First-principles data

- 4H-SiC (P63mc), substitutional oxygen impurity at the carbon site adjacent to a substitutional oxygen impurity at the carbon site (O_C–O_C), 4H polytype, charge -1, C1 symmetry, atom: the defect's O with the shorter distance to its nearest Si, with 3 Si as neighbours: r2SCAN single-atom spring constant k_max along the stiffest direction with all other atoms clamped 33.1 eV/Å², self-force constant along the middle principal axis with the rest of the lattice frozen 15.6 eV/Å², minimum principal value of the onsite force-constant tensor Φ_ii (all other atoms clamped) 6.51 eV/Å²
- ferroelectric orthorhombic HfO2, native oxygen interstitial adjacent to a substitutional silicon impurity at the hafnium site (O_i–Si_Hf), charge +1, C1 symmetry, atom: the defect's O, with 1 O, 1 Si and 1 Hf as neighbours: r2SCAN single-atom spring constant k_max along the stiffest direction with all other atoms clamped 39.7 eV/Å², self-force constant along the middle principal axis with the rest of the lattice frozen 12.7 eV/Å², minimum principal value of the onsite force-constant tensor Φ_ii (all other atoms clamped) 6.32 eV/Å²
- diamond-cubic Ge, substitutional nitrogen atom adjacent to a substitutional carbon atom (N_Ge–C_Ge), at the measured lattice, charge -3, C1 symmetry, atom: the defect's C, with 1 N and 2 Ge as neighbours: r2SCAN single-atom spring constant k_max along the stiffest direction with all other atoms clamped 64.8 eV/Å², self-force constant along the middle principal axis with the rest of the lattice frozen 13.9 eV/Å², minimum principal value of the onsite force-constant tensor Φ_ii (all other atoms clamped) 6.68 eV/Å²
- baddeleyite (ZrO2), substitutional chlorine impurity at the oxygen site (Cl_O), charge -1, at a 3-fold site of O, C1 symmetry, atom: the defect's Cl, with 3 Zr and 8 O as neighbours: r2SCAN single-atom spring constant k_max along the stiffest direction with all other atoms clamped 23.6 eV/Å², self-force constant along the middle principal axis with the rest of the lattice frozen 9.47 eV/Å², minimum principal value of the onsite force-constant tensor Φ_ii (all other atoms clamped) 4.46 eV/Å²